DFT results

Crystal	System	Theory	Remark	Forward barrier from the adsorbed state [eV]	ΔE‡ measured from the separated reactants [eV]	ΔE‡_overall (maximum of E_j − E_i with state j after state i) [eV]
bare amorphous InGaZnO4	etch step COF2(g) → COF (on 1 Ga and 1 O) + F (on 2 Zn) (COF2 breaking its C-F bond), 1.16 nm² cell	RPBE//r2SCAN+rVV10	not checked against measurements; a higher saddle may lie on the way; one patch of a glass that a learned potential made; the path starts from an adduct; the saddle covers only a later part of the step	0.27	0.50	0.50